Calculated properties

Crystal	Case	Method	Remark	Result
perovskite SrTiO3 with 4 Ca for Sr in 8 formula units	one quasi-random cell, (111) film at +2% biaxial strain, space group P1, pseudocubic axes a ≤ b ≤ c	LDA	the same calculation in PBEsol on the r2SCAN+rVV10 structure missed its lab check	a-axis high-frequency permittivity ε_∞ 6.09; bb component of the electronic dielectric tensor 5.96; c-axis electronic dielectric constant 5.57
4H-silicon carbide	scandium-on-silicon substitution next to a chlorine-on-carbon substitution, 4H polytype, +2 charge state, at the C site with 4 Si neighbors at 1.89 Å and the Si site with 4 C neighbors at 1.88–1.89 Å	r²SCAN	such values missed their lab check	initial-state shift in Si 2p core-electron binding energy (ΔCEBE) from its perfect-crystal value, for a single atom 4.5 Å from the defect center 1.11 eV
B_Ga–Sc_Ga defect pair at the (21-30) 180° domain wall in wurtzite GaN	kinked IDB*, kink spacing 2½ cells, migrating by kink motion, charge state 0, defect at fractional coordinates (0.333, 0.667, 0) and (-0.667, -0.333, 0) of the nonpolar parent cell, one defect per 87 Å² of wall	LDA on r2SCAN+rVV10 geometries	not checked against measurements	overall barrier to wall passage through the defect, lower-barrier direction 1.484 eV; overall migration barrier of the domain wall past the defect in the harder direction 1.484 eV; domain-wall motion barrier without the defect, for the same wall area 1.146 eV
gaseous PHF	name: fluorohydridophosphorus	binary-encounter-Bethe (BEB) theory on G0W0 levels//ωB97X-D3(BJ)	not checked against measurements	⟨σ_ion v⟩ for Maxwellian electrons at kT_e = 2 eV 1.3e-16 m³/s; ⟨σ_ion v⟩ for Maxwellian electrons at kT_e = 3 eV 1e-15 m³/s; ⟨σ_ion v⟩ for Maxwellian electrons at kT_e = 5 eV 6.4e-15 m³/s; ⟨σ_ion v⟩ for Maxwellian electrons at kT_e = 10 eV 3.3e-14 m³/s